monoclinic LaGd3O6 in Pm, monoclinic, P_{O} defect (site 1 of 6), 1 in every 18 substituted by PBE -> substitution energy 5.51 eV
monoclinic TiNb5C3N3 in Cm, monoclinic, O_{C} defect (site 2 of 3), dopant: O, 11.1% by PBE -> lattice constant a 13.67 Å, lattice constant b 3.138 Å, lattice constant c 6.273 Å, mean distance from the doped site to its 6 nearest neighbours 2.364 Å, change in volume per atom 0.062 %
hexagonal Sn2GeSi3C6 in P-62m, hexagonal by HSE06 (remark: doubtful: it includes the strain energy of another functional's geometry) -> energy of mixing from GeSiC2 and SnSiC2 in the P-6m2 structure -27.26 meV/atom
rhombohedral ScGaAl2O6 in R3, rhombohedral, Ge_{Ga} defect, 1 in every 4 substituted by PBEsol -> net spin moment of the cell 1 μB, largest spin moment on one atom 0.313 μB
InAlN2 in P3m1, Fe substituting for Al, under +1.6% of biaxial strain in the (0001) plane (on the ordered crystal's own axes), 1 in 9 by PET-OMat-S (machine-learned potential) -> substitution energy 3.60 eV
(111)-oriented cubic SrBi3 surface in Pm-3m, cubic, 14.4 Å thick film by r2SCAN -> density of states within about 0.2 eV of the Fermi level 0.572 states/eV per atom
orthorhombic In2Ga4P3Sb3 in Pmm2, orthorhombic, neutral Sb_{In} defect, vs. pure elements, 24 atoms/cell by PBE (remark: doubtful: it includes the strain energy of another functional's geometry) -> defect formation energy 1.63 eV
monoclinic BiSb7Te3Se3 in Cm, monoclinic by PET-OMAD-S+D3(BJ) (machine-learned potential) -> shear modulus (Hill average) 19.45 GPa, Young's modulus (Hill average) 51.39 GPa, highest zone-centre vibration of the computed cell 171.7 cm⁻¹, energy of mixing from Bi8Te3Se3 and Sb8Te3Se3 in the C2/m structure 9.710 meV/atom
(110)-oriented tetragonal GeSe2 surface in I-42d, tetragonal, 10.7 Å thick film by LDA -> ionization energy 6.20 eV
EuAg3Au2 in Cmmm by PBEsol -> calculated band gap 0.00 eV
cubic SrTiO3 in Pm-3m, La substituting for Sr, 1 in 8 by LAK (remark: doubtful: it includes the strain energy of another functional's geometry) -> substitution energy -0.93 eV
Ca3PbI8 in P-3m1 by r2SCAN+rVV10 -> energy of formation -1.84 eV/atom